C<sub>10</sub>H<sub>4</sub>F<sub>3</sub>NO<sub>2</sub>S (P2<sub>1</sub>/c, No. 14), 8 GPa
functional: HSE06+D3(BJ)
remark: without LO-TO splitting
highest zone-center phonon frequency: 3392 cm⁻¹

Ti<sub>6</sub>MoSb<sub>2</sub> (P-62m, No. 189)
functional: PBEsol+DMFT
largest lasting moment of a d shell in the paramagnet: 0.196 μB
largest instantaneous moment of a d shell: 1.741 μB
mass enhancement of the quasiparticles: 1.234

ScRhH<sub>6</sub> (R-3m, No. 166)
functional: BLYP
volume: 7.8 Å³ per atom

Rb<sub>2</sub>LiNiF<sub>6</sub> (Fm-3m, No. 225), AFM stacking of FM (111) layers
functional: r²SCAN
remark: doubtful: it includes the strain energy of another functional's geometry
energy relative to the ferromagnetic start: 21.27 meV per Ni atom

V2MoSe6 (P1), P1 order
functional: rVV10
calculated band gap: 0.00 eV

Nb2ReS4Se2 (P3m1, #156)
functional: rVV10
formation energy: -0.80 eV per atom

Zr<sub>2</sub>Ti<sub>3</sub>Ge<sub>4</sub> (P2<sub>1</sub>/c, No. 14)
functional: PBEsol
formation energy: -0.92 eV per atom

TaVIr<sub>2</sub> (I4mm, No. 107)
functional: r²SCAN+rVV10
remark: doubtful: it includes the strain energy of another functional's geometry
formation energy: -0.60 eV per atom

MoW<sub>6</sub>Al (R-3m, No. 166)
functional: PET-OMat-S (machine-learned potential)
remark: without LO-TO splitting
highest zone-center phonon frequency: 307 cm⁻¹

K2SBr3Cl3 (Fmm2)
functional: r²SCAN
formation energy: -1.08 eV per atom

TiMoCo3Pt3 (P-4m2)
functional: r²SCAN
net magnetic moment: 0.49 μB per atom

wurtz-kesterite copper zinc silicon sulfide
functional: vdW-DF-cx
calculated smallest direct gap: 1.973 eV
observed: Cu2ZnSiS4 (wurtz-stannite, Pmn21): smallest direct gap 3.32 eV (300 K)

MgCd<sub>8</sub> (I4/mmm, No. 139)
functional: LDA
density of states within about 0.2 eV of the Fermi level: 0.340 states/eV per atom

Ag<sub>2</sub>Cu<sub>5</sub> (C2/c, No. 15)
functional: PBEsol
volume: 13.0 Å³ per atom

TlLiIrCl<sub>6</sub> (P312, No. 149)
functional: MACE-MPA-0 (machine-learned potential)
remark: doubtful: it relaxed to a cell whose proportions differ from the given one's by over 8%
bulk modulus: 12 GPa

AlGa<sub>3</sub>S<sub>4</sub>I<sub>4</sub> (Cm, No. 8)
functional: r²SCAN+D3(BJ)
hole mass (harmonic mean over directions): 0.790 m_e